First-principles data

In$_3$Sb$_3$SeS$_5$Te$_3$, freestanding sheet by LDA (remark: doubtful: it includes the strain energy of another functional's geometry) => mixing enthalpy ΔH$_{mix}$ with respect to InSbSe$_2$Te and InSbS$_2$Te in the same 2D structure 4.350 meV per atom